Formula & Symmetry & Case & Theory & Remark & Result \\
\hline
non-crystalline Si$_3$N$_4$ with surface concentrations [NH$_2$] = 4.3 nm⁻² and [NH] = 4.3 nm⁻² & - & etch step (*N)3SiF + HF(g) + HF(g) → (*N)2SiF2 + *NH + HF(g) (HF breaking the Si-N back bond, with a second HF as the proton's relay), at the Si that starts bonded to F at 1.61, N at 1.74, N at 1.74 and N at 1.75 Å, whose 1.74 Å bond breaks, 1.16 nm² cell & r2SCAN+rVV10 & its edge-sharing tetrahedra may be unusually reactive; one patch of a glass that a learned potential made; one site of one small amorphous model; the surface is metastable, as it has a lower form & length of the new silicon–fluorine bond in the reaction product 1.59 Å; length of the new nitrogen–hydrogen bond in the reaction product 1.02 Å \\
Mo(N(CH3)2)4(NH3) adsorbed on Mo/N-terminated β-Mo2N(001) & - & - & optB88-vdW//rev-vdW-DF2 & the same calculation in rev-vdW-DF2 missed its lab check; some starts fell apart, so it may be short-lived & E$_f$ (vs. Mo(s), CH$_4$(g), NH$_3$(g), H$_2$(g)) 4.38 eV \\
bare Cu(111) & - & ordered monolayer of the alkyne C6H10 (R-C≡CH → RCC* + ½ H2, R = butyl), 5.21 molecules per nm², 2 per cell & optB88-vdW on rev-vdW-DF2 geometries & this kind of calculation missed its lab check; such changes were mostly too negative; noisy by about 0.05 eV & WF shift vs. uncoated substrate -1.97 eV \\
solid Ru(C5H4F)2 (C5H4F has SMILES Fc1cc[cH-]c1) & - & molecular crystal, space group P21/c, 4 formula units per primitive cell, hypothetical packing copied from the Fe analogue & r2SCAN-D4//rev-vdW-DF2 & the same calculation in rev-vdW-DF2 missed its lab check on differences between like compounds; melting and decomposition are ignored; this method overstates metal-organics' vapor pressures, on average over tenfold & decadic logarithm of the saturation pressure p$_{sat}$ in Pa at 25 °C 0.9; decadic logarithm of the saturation pressure p$_{sat}$ in Pa at 75 °C 3.0; decadic logarithm of the saturation pressure p$_{sat}$ in Pa at 125 °C 4.6; T$_{sub}$ at a vapor pressure of 1 Torr 326 K \\
Cu self-diffusion along the coincidence interface of Cu(111) with Si-terminated 3C-SiC(111) & - & matched at 13:9 surface cells, rotated by 13.9°, SiC strained by -1.4% and -1.4% & RPBE & the same calculation in r2SCAN missed its lab check; an idealized interface & Arrhenius activation energy for diffusion along [$\bar{1}$01], including any point-defect formation term 1.41 eV; Arrhenius activation energy for diffusion along [1$\bar{2}$1], including any point-defect formation term 1.41 eV; activation energy in the easiest direction minus the bulk value -0.28 eV \\
reaction N(CH$_3$)$_2$* + NH$_3$* → HN(CH$_3$)$_2$* + NH$_2$* on the N/Ti-terminated TiN(100) surface & - & - & optB88-vdW//rev-vdW-DF2 & not checked against measurements & reaction energy at infinite separation of the adsorbed species 0.11 eV \\
amorphous Ga-Zn oxide (Ga:Zn = 1:1) & - & H atom (neighbours Zn at 1.76 Å (which has 4 O), Zn at 1.89 Å (4 O); nearest O at 2.27 and 2.30 Å) with the most spin in its sphere at interstitial H (charge 0; as H on metal; nearest metals Zn at 1.8 Å, Zn at 1.9 Å, Ga at 2.5 Å, Ga at 3.2 Å and Zn at 3.5 Å) & LAK on r2SCAN geometries & a learned potential made the glass; the structure isn't a minimum in HSE06; this form is never the stable one in HSE06 & atomic s spin population ρ$_s$ in the PAW sphere 0.208 electrons \\
(2×1)-reconstructed Si(100) carrying one H on every dimer atom & - & etch step (*Si)SiF3 + H2O(g) → *SiH + SiF3(OH)(g) (H2O breaking the last Si-Si back bond; once the site has reacted with 2 HF), 1.18 nm² cell & r2SCAN+rVV10 & - & difference in zero-point energy between the transition state and the adsorbed state (TS minus adsorbed) -0.09 eV; ZPE(TS) − ZPE(separated reactants) -0.02 eV; ΔZPE of adsorption before reaction 0.06 eV; ZPE correction to the reaction energy (separated reactants → separated products) -0.01 eV \\
the gas-phase dissociation YCl2(NCO) → YCl(NCO) + Cl & - & - & B2GP-PLYP-D3(BJ)//ωB97X-D3(BJ) & not checked against measurements & energy required to break the bond at T = 0 K 5.24 eV \\
otherwise H-passivated GaN(0001) slab with the 2×2 N-adatom structure & - & reaction SiH3* + H* → SiH4(g) (recombinative desorption) at an adatom and the nearest rest atom (N-SiH3 and Ga-H), 1.05 nm² cell & transition-state theory on HSE06-D3(BJ)//r2SCAN+rVV10 & r2SCAN+rVV10 missed its lab check on barriers; the products lie above the transition state & base-10 logarithm of the barrier-crossing rate constant in s⁻¹ at 700 °C -3.2; base-10 logarithm of the barrier-crossing rate constant in s⁻¹ at 900 °C -0.4; base-10 logarithm of the barrier-crossing rate constant in s⁻¹ at 1100 °C 1.5 \\
initially bare Al(110), after adsorbing 13.3 N per nm² & - & reaction NH3(g) → N(surface) + 3/2 H2(g), 0.90 nm² cell & RPBE//r2SCAN+rVV10 & r2SCAN+rVV10 missed its lab check; a rebuilt layer, which a real surface needn't reach & integral reaction energy at this coverage, averaged from zero coverage -0.82 eV \\
isolated Sb⁰–Pt⁰ atom pair & - & lowest electronic state found, the interaction energy over the bare nuclei's repulsion & scalar-relativistic r2SCAN & not checked against measurements & Coulomb screening function at an internuclear distance of 0.4 Å 0.0600; Coulomb screening function at an internuclear distance of 0.45 Å 0.0470; Coulomb screening function at an internuclear distance of 0.5 Å 0.0376; Coulomb screening function at an internuclear distance of 0.6 Å 0.0252; Coulomb screening function at an internuclear distance of 0.7 Å 0.0169; Coulomb screening function at an internuclear distance of 0.8 Å 0.0115 \\
gas-phase reaction SbCl2(OMe) → SbCl2 + OMe & - & - & a collision-limit estimate on ωB97M(2)//PBE0-D3(BJ) & not checked against measurements & upper-bound log10 k(p→∞) at 200 °C, with k in s⁻¹ -15.7; upper-bound log10 k(p→∞) at 300 °C, with k in s⁻¹ -9.7; upper-bound log10 k(p→∞) at 400 °C, with k in s⁻¹ -5.5 \\
one Cr atom on free-standing monolayer 1H-MoS2 with one Mo vacancy & - & - & RPBE on r2SCAN+rVV10 geometries & the same calculation in r2SCAN+rVV10 missed its lab check & binding energy at the most stable site, relative to the free atom (positive = bound) 9.77 eV; ΔE$_{min}$ (ref. adatom on pristine sheet) -8.94 eV \\
Al(O$_2$CH)$_2$ + O$_2$CH dissociation channel of the isolated Al(O$_2$CH)$_3$ molecule & - & - & CCSD(T)//ωB97X-D3(BJ) & not checked against measurements & energy required to break the bond at T = 0 K 6.15 eV \\
trigonal Cu$_2$Al$_3$ & P$\bar{3}$m1 & N substituting for Cu in an off-center position & PBEsol & not checked against measurements & defect formation energy relative to the lowest-energy N site at the Cu-rich limit where a native defect becomes spontaneous 0.00 eV; defect formation energy relative to the lowest-energy N site at the Al-rich limit where a native defect becomes spontaneous 0.00 eV; formation energy relative to the most stable N site, at the midpoint of the chemical potential range 0.00 eV \\
otherwise H-terminated Si(001)-(2×1) & - & reaction SiH3CH3(g) → SiH2CH3* + H* (dissociative adsorption) at the two atoms of one dimer (bare Ge and bare Ge), 2.36 nm² cell & r2SCAN+rVV10 & - & r(Si-Ge), bond formed, in the product geometry 2.38 Å; r(H-Ge), bond formed, in the product geometry 1.54 Å \\
amorphous 4:2:3 indium-gallium-zinc oxide & - & O atom (bonded to 3 In and 1 Ga; 2.78 Å from the defect) at an O vacancy holding one H (charge -1; as H on metal; the missing O was bonded to 2 In and 1 Ga; nearest metals Ga at 1.7 Å, In at 2.1 Å, Zn at 2.7 Å, In at 3.4 Å and Zn at 3.5 Å) & r2SCAN & not checked against measurements; a learned potential made the glass; it may ionize in a larger cell; metals trap two of the electrons, and in HSE06 such forms are almost never as stable as charge +1; includes a lasting rearrangement of the glass; without the cell's charged background, about 0.2 eV higher per unit of positive charge; with the core hole its sign may differ & O 1s binding energy shift in the initial-state approximation, relative to the O mean in the pristine film 0.82 eV; initial-state contribution to the O 1s binding energy shift, referenced to the same atom with no defect present 0.02 eV \\
Si2ON2 & Cmc21 & Mo on Si's site & DD-RSH-CAM & - & closest molybdenum–oxygen distance, charge state -1 1.96 Å; Mo off-site displacement, q = -1 0.36 Å; closest molybdenum–oxygen distance, charge state -3 1.70 Å; Mo off-site displacement, q = -3 0.83 Å; closest molybdenum–nitrogen distance, charge state -4 1.99 Å; Mo off-site displacement, q = -4 0.59 Å \\
indium gallium oxide (amorphous, 1 In per 1 Ga) & - & O atom (bonded to 3 In; to 4 In without the defect; 3.94 Å from the defect) at interstitial H (charge -1; as a hydroxyl; nearest metals In at 2.7 Å, In at 2.7 Å, Ga at 2.9 Å, In at 3.0 Å and In at 3.0 Å) & r2SCAN & such values missed their lab check; a learned potential made the glass; metals trap two of the electrons, and in HSE06 such forms are almost never as stable as charge +1; the sign means little, as η is near 1 & ¹⁷O quadrupole coupling C_Q (eQV_zz/h) 3.14 MHz; EFG tensor asymmetry 0.96 \\
α-cristobalite SiO$_2$(101) surface with 4.9 single silanol groups per nm² & - & O atom (in C2H6O2Si; bonded to C and Si; accepting an H bond from O; one of 2 alike) of the adsorbed product of the step O-Si(nPr)(OMe)2* + H → O-Si(OMe)2* + C3H8 (earlier: Si(nPr)(OMe)3 binds at O-H and loses OMe as MeOH), coverage 0.61 per nm² & PBEsol ΔSCF on r2SCAN+rVV10 geometries & not checked against measurements; the product may have lower forms & core-level O 1s binding-energy shift (relative to O bonded to C and Si in gaseous Si(nPr)(OMe)3) 0.61 eV \\
amorphous SiOCN with 11% H (modelled as Si40O40N18C10H14) & - & reaction Si-O + H2O → Si-OH + H-O of one molecule with one Si-O bond, at one 1.65 Å bond picked for a low transition state, with the attacked Si bonded to 2 O and 2 N, and the leaving O to 2 Si at an angle of 134° to the bond & PBE0-D3(BJ) on r2SCAN+rVV10 geometries & not checked against measurements; the glass is a bond-switching model & energy of the pre-reaction complex relative to the gas-phase molecule and the bare glass -0.60 eV \\
a-HfO$_2$ slab with 6.7 surface OH per nm² & - & reaction O-[C4H12NSi]* + Hf(MeCp)2Me2 → O-Hf(MeCp)2Me* + [C4H12NSi]Me (Hf(MeCp)2Me2 = dimethylbis(methylcyclopentadienyl)hafnium) at a full inhibitor layer of bis(dimethylamino)dimethylsilane (bound by SiMe2(NMe2)2 + H* → SiC4H12N* + C2H7N; 1.7 per nm²), 1.19 nm² cell, gas at 10 Pa & transition-state theory on optB88-vdW//r2SCAN+rVV10 & not checked against measurements; crowded by its periodic images; from a constrained structure, not a true saddle; one patch of a glass that a learned potential made; other bonds change too; the final products' energy is unknown; with estimated vibrations & log10 of the net turnover frequency in s⁻¹ at 150 °C, neglecting competing reactions -37.4; log10 of the net turnover frequency in s⁻¹ at 250 °C, neglecting competing reactions -30.9; log10 of the net turnover frequency in s⁻¹ at 350 °C, neglecting competing reactions -26.4 \\
orthorhombic NbZn$_{16}$ & Cmcm & - & optB88-vdW//rev-vdW-DF2 & not checked against measurements & harmonic formation free energy at 200 °C -0.022 eV atom⁻¹; harmonic formation free energy at 300 °C -0.019 eV atom⁻¹; harmonic formation free energy at 400 °C -0.017 eV atom⁻¹ \\
gas-phase dissociation GaMe → Ga + CH3 & - & - & CCSD(T)//ωB97X-D3(BJ) & not checked against measurements & energy required to break the bond at T = 0 K 2.66 eV \\
gaseous WBr3 & - & name: tungsten tribromide & ωB97M-V without VV10//ωB97X-D3(BJ) & - & permanent electric dipole moment 0.00 D \\
hydroxylated α-Al$_2$O$_3$(0001) (15.3 bridging OH/nm²) & - & C atom (in C9H21O3Ti; bonded to 3 H and C; one of 6 alike) of the adsorbed product of the step O-H* + Ti(OiPr)4 → O-Ti(OiPr)3* + iPrOH, coverage 0.73 per nm² & r2SCAN+rVV10 & the product may have lower forms & bond distance R(C–H) 1.09 Å; bonded C–C distance 1.52 Å; height above the topmost non-hydrogen atom of the adsorbate-free surface 3.4 Å \\
Cl occupying the oxygen site in amorphous 1:3:2 In-Ga-Zn oxide & - & at an O site originally bonded to Ga at 1.82 Å, Zn at 1.99 Å, Zn at 2.00 Å, Zn at 2.02 Å & DD-PBE0 & a learned potential made the glass; not checked against measurements; one site in one model & energy of the oxygen vacancy filling reaction with half a molecule of Cl$_2$ (defect charge 0 unfilled and +1 filled, Fermi level at the conduction band minimum, negative if favoured) -0.69 eV; energy of the oxygen vacancy filling reaction with half a molecule of Cl$_2$ (defect charge +2 unfilled and +1 filled, Fermi level at the conduction band minimum, negative if favoured) -2.03 eV \\
cubic wolfram & Im$\bar{3}$m & unsupported (100) film with a thickness of 3.01 nm, made, 19 atomic layers, 300 K, current along [001] & r2SCAN & not checked against measurements & ballistic Landauer conductance per unit width at μ − E$_F$ = -0.2 eV 24.4 G₀/nm; ballistic Landauer conductance per unit width at μ − E$_F$ = -0.1 eV 25.3 G₀/nm; ballistic Landauer conductance per unit width at μ − E$_F$ = +0.1 eV 26.2 G₀/nm; ballistic Landauer conductance per unit width at μ − E$_F$ = +0.2 eV 24.5 G₀/nm \\
the reaction Ni(iPr-amd)2* → Ni(CH3CH(CH3)NC(CH3)NC(CH3)CH3)(iPr-amd)* + H* on Al/Ni-terminated NiAl(110) & - & iPr-amd: N,N'-diisopropylacetamidinate & optB88-vdW//rev-vdW-DF2 & this method puts whole depositions too far uphill & reaction energy at infinite separation of the adsorbed species -0.47 eV \\
h-BN on monolayer WSe2 & - & B atom (bonded to 3 N at 1.44 Å; 1.8 Å into the h-BN from the interface) in a stack & HSE06 on HSE06+D3(BJ) geometries & one small model of the interface & IAO atomic charge of boron in the electronic ground state 0.45 e \\
gas-phase dissociation Ru(Me-amd)(CO)2⁺ → Ru(Me-amd)(CO) + CO⁺ & - & Me-amd: N,N'-dimethylacetamidinato & ωB97M-V//ωB97X-D3(BJ) & not checked against measurements; a ground state's spin is unsure & E$_{diss}$ at 0 K 9.29 eV \\